Computed values

crystal, symmetry, system, theory, remark, result
GaS, R-3m, -1% uniaxial strain parallel to [1-100], PET-MAD-S 1.6+D3(BJ) (machine-learned potential), -, E(ε) − E(0) 0.695 meV/atom; uniaxial normal stress (compression negative) -1.056 GPa
ordered Si0.125Ge0.875, Pmm2, shear strain of +0.75% between the [100] and [010] directions, DFT (LDA), -, E(ε) − E(0) 0.164 meV/atom; shear stress component 0.325 GPa
spinel In2CdO4, Fd-3m, -3% biaxial strain parallel to (110), RPBE, -, E(ε) − E(0) 15.85 meV/atom; half-trace of the in-plane stress tensor (compression negative) -5.657 GPa
PbSi3C4, P3m1, -0.75% uniaxial strain parallel to [11-20], MACE-MPA-0 (machine-learned potential), -, E(ε) − E(0) 0.627 meV/atom; uniaxial normal stress (compression negative) -2.158 GPa
W3Nb3C5, Cm, -1.6% biaxial strain parallel to (001), SevenNet-l3i5 (machine-learned potential), -, E(ε) − E(0) 4.985 meV/atom; half-trace of the in-plane stress tensor (compression negative) -4.302 GPa
ordered Sc0.5Al0.5N, C2/m, -0.8% biaxial strain parallel to (010), DFT-PBEsol, -, E(ε) − E(0) 2.062 meV/atom; half-trace of the in-plane stress tensor (compression negative) -4.295 GPa
ZrTi3O8, C222, +1% uniaxial strain along [001], rigid-ion Morse (force field), -, E(ε) − E(0) 0.846 meV/atom; uniaxial normal stress (compression negative) 2.201 GPa
ordered Na0.5Li0.5FeF3, Amm2, -1% uniaxial strain parallel to [100], SevenNet-l3i5 (machine-learned potential), doubtful: it relaxed to a cell whose proportions differ from the given one's by over 8%, E(ε) − E(0) 0.273 meV/atom; uniaxial normal stress (compression negative) -0.740 GPa
Al3PAs2, P3m1, "under biaxial strain of +2.4% in the (0001) plane, other dimensions fixed", PET-OMAD-S (machine-learned potential), -, E(ε) − E(0) 13.43 meV/atom; half-trace of the in-plane stress tensor (compression negative) 3.880 GPa
RbBr, Pm-3m, shear strain of +6.75% between the [001] and [110] directions, DFT-PBEsol, -, E(ε) − E(0) 3.612 meV/atom; shear stress component 0.515 GPa
GaInCd2O5, P63/mmc, +0.8% biaxial strain parallel to (10-10), MACE-MPA-0 (machine-learned potential), -, E(ε) − E(0) 0.958 meV/atom; half-trace of the in-plane stress tensor (compression negative) 1.361 GPa
alpha-cristobalite GeO2, -, +1.6% biaxial strain parallel to (110), PBE+D3(BJ), -, E(ε) − E(0) 0.978 meV/atom; half-trace of the in-plane stress tensor (compression negative) 0.660 GPa
ordered WS0.25Se1.75, Pm, -0.5% biaxial strain parallel to (001), PET-OMAD-S+D3(BJ) (machine-learned potential), -, E(ε) − E(0) 0.810 meV/atom; half-trace of the in-plane stress tensor (compression negative) -1.381 GPa
CaF2-type NiSi2, -, -0.75% biaxial strain parallel to (001), GFN1-xTB (tight binding), -, E(ε) − E(0) 0.188 meV/atom; half-trace of the in-plane stress tensor (compression negative) -0.112 GPa
ordered Sc0.5In0.5N, P3m1, +3.6% biaxial strain parallel to (0001), DFT-PBE, -, E(ε) − E(0) 22.00 meV/atom; half-trace of the in-plane stress tensor (compression negative) 5.670 GPa
ordered LiTa0.5Nb0.5S3, R-3, -1.5% uniaxial strain parallel to [0001], SevenNet-0 (machine-learned potential), -, E(ε) − E(0) 1.249 meV/atom; uniaxial normal stress (compression negative) -1.368 GPa